Calculated properties

near-interfacial germanium vacancy in a SiO2/Si0.5Ge0.5 heterostructure ((001) orientation, Si0.5Ge0.5 strained to match Si), Si0.5Ge0.5 side of interface 2, d = 9.0 Å, NN = 2 Ge + 2 Si
functional: DFT-HSE06
remark: one site in one model; one charge is only metastable; a nearby site is lower; a lower state of another sort isn't counted; the defect moves or rebonds away from this site; not converged with the cell's size; this method missed its lab check; includes rebonding
vertical charge transition level above the Si0.5Ge0.5 VBM (charge -2 → -3): 1.37 eV
lattice relaxation energy following the vertical -2 → -3 transition: 0.31 eV
vertical charge transition level above the Si0.5Ge0.5 VBM (charge -3 → -2): 0.93 eV
lattice relaxation energy following the vertical -3 → -2 transition: 0.13 eV
1D configuration coordinate offset ΔQ, charge states -2/-3: 15.7 amu^½ Å

near-interface Si vacancy in a pseudomorphic Si0.5Ge0.5/Si(001) heterostructure, Si side of interface 1, 2.0 Å in, site bound to 4 Si
functional: DFT-HSE06
remark: one site in one model; a nearby site is lower; a lower state of another sort isn't counted; this method missed its lab check; includes rebonding
vertical charge transition level above the Si0.5Ge0.5 VBM (charge -1 → -2): 0.74 eV
lattice relaxation energy following the vertical -1 → -2 transition: 0.40 eV
vertical charge transition level above the Si0.5Ge0.5 VBM (charge -2 → -1): 0.22 eV
lattice relaxation energy following the vertical -2 → -1 transition: 0.12 eV
1D configuration coordinate offset ΔQ, charge states -1/-2: 7.3 amu^½ Å